Calculations on Pt substituting for Ag in Au2AgSn [P4/mmm] (1 in 8) with HSEsol yield a density of states N(E) averaged over approximately EF ± 0.4 eV of 0.248 states/eV per atom. Calculations on neutral antisite antimony on the arsenic sublattice (site 4 of 5) in Al8PAs5Sb2 [Pm] (48-atom supercell, elemental reference states) with HSE (remark: doubtful: it includes the strain energy of another functional's geometry) yield an energy of formation of 0.80 eV. Calculations on AuCoS2 (10-10) [R-3m] (4.8 Å thick film) with HSE (remark: doubtful) yield a maximum local spin moment of 2.075 μ_B. With HSE, we obtain for WMo4Si3 (101) [I4/mcm] (10.9 Å thick film) a work function φ of 4.48 eV. With r²SCAN, we obtain for cadmium at the magnesium position (14-fold site) in Mg8YZn4 [I4/mmm] (1 of 32 replaced) a ΔE_sub of -0.10 eV. Calculations on Ta5Nb [R-3m] with MACE-MPA-0 (machine-learned potential) yield a volume per atom of 18.8 A^3/atom. With TASK, we obtain for a two-dimensional (2D) nanosheet of ordered MoSe0.5S1.5 (remark: doubtful) an ionization potential of 6.10 eV. Calculations on zirconium at the yttrium position in Y3Ni6Al2 [Im-3m] (1 of 12 replaced) with HSE yield a density of states N(E) averaged over approximately EF ± 0.4 eV of 0.432 states/eV per atom. With HISS, we obtain for Mo substituting for As in NaNiAsO4 [R-3] (1 in 6) (remark: doubtful) a computed largest Eg near the Fermi energy of 2.962 eV. Calculations on MgCdHg3O5 [Cm] with MACE-MPA-0 (machine-learned potential) yield a Voigt–Reuss–Hill shear modulus of 23.61 GPa, a VRH Young's modulus of 65.64 GPa, a max. Γ phonon freq. (computed cell) of 395.6 1/cm, a ν (Hill average) of 0.390, a polycrystalline longitudinal elastic wave velocity vl of 3.679 km s⁻¹ and a polycrystalline transverse sound velocity of 1.563 km s⁻¹. With AM05, we obtain for gold at the nickel position in VNi [P4/nmm] (1 of 16 replaced) a density of states N(E) averaged over approximately EF ± 0.4 eV of 0.992 states/eV per atom. With r²SCAN+D3(BJ)-ATM, we obtain for a neutral fluorine monovacancy (next to 4 Ba and 5 F) in Ba7F12Cl2 [P-6] (42-atom simulation cell) a net magnetic moment of the simulation cell (spin only) of 1 μ_B and a maximum local spin moment of 0.045 μ_B. With PET-OMat-S (machine-learned potential), we obtain for Hf4IrAs [P4/mcc] a volume per atom of 19.7 A^3/atom. Calculations on the (001) surface of CoPtSi2 [P21] (4.7 Å film) with GGA-PBEsol yield a density of states N(E) averaged over approximately EF ± 0.2 eV of 0.517 states/eV per atom. With HSE, we obtain for Mg3TiNi4 [P4/mmm] a density of states N(E) averaged over approximately EF ± 0.4 eV of 0.414 states/eV per atom. With GGA-PBEsol, we obtain for molybdenum at the tungsten position in Cr2Hf2WC5 [R-3m] (1 of 4 replaced) a ΔE_sub of -0.17 eV.